Computed values

3C-SiC, Si-site vanadium, net spin 1 μB at charge 0 and 2 μB at charge -1
functional: DD-r²SCAN
charge-state transition level (-/0) referenced to the VBM: 2.15 eV
charge-state transition level (-/0) under the CBM: 0.46 eV

hexagonal La2O3 (P-3m1), Al on La's site next to N on O's site, in its lowest form at each charge
functional: DD-r²SCAN
remark: not checked against measurements
charge-state transition level (-/2+) referenced to the VBM: 2.70 eV
pressure coefficient of ε(+2/-1) − E$_{V}$: -3 meV/GPa
linear pressure coefficient of E$_{CBM}$ − ε(+2/-1): 6 meV/GPa

orthorhombic ordered Mg$_{0.5}$Zn$_{0.5}$O (Pmc2$_{1}$), Zn-site Sc (Sc$_\text{Zn}$), an ordered alloy
functional: HSE06 + a hydrogenic model with r²SCAN's band mass
remark: less sure for a partly filled d or f shell; the host's gap may be too narrow; this method missed its lab check
charge-state transition level (0/+) referenced to the VBM: 3.78 eV
charge-state transition level (0/+) under the CBM: 0.08 eV

m-HfO$_{2}$, Lu–In complex (Lu$_\text{Hf}$–In$_\text{Hf}$), net spin 1 μB at charge -1 and 0 μB at charge -2, in a metastable form at charge -1
functional: HISS
remark: one charge is never the lowest (negative U); the pair isn't bound at some charges; this method missed its lab check
charge-state transition level (2-/-) referenced to the VBM: 1.22 eV
charge-state transition level (2-/-) under the CBM: 5.36 eV